Calculated properties

Q: What does r2SCAN+rVV10 give for an unsupported 6-cation-layer (001) slab cleaved from ferroelectric o-Hf0.5Zr0.5O2 (Pca21) (polar axis c, Hf and Zr in alternate planes, 1×2 cell, with 2 × (OH⁻ added on the positive face and H⁺ added on the negative face), doped with 1 Ta for Hf and 1 N for O per 53 Å² cell, dopants in the outermost cation layer at the polarization's negative face) (remark: this method missed its lab check)?
A: The segregation energy from the film center, negative if favorable is -1.116 eV per Ta.